Calculated properties

PBEsol gives the (100) surface plane of tetragonal Au2Ca2Pb in P4/mbm, no. 127 (4.0 Å thick film) an average nearest-neighbor distance of 2.943 angstrom, a slab thickness between the outermost nuclei of 2.187 angstrom and a minimum nearest-neighbour distance of 2.910 angstrom.
PBEsol gives the (110) surface plane of cubic NbTa in Pm-3m, no. 221 (7.0 Å thick film) an average nearest-neighbor distance of 2.778 angstrom, a slab thickness between the outermost nuclei of 4.564 angstrom and a minimum nearest-neighbour distance of 2.746 angstrom.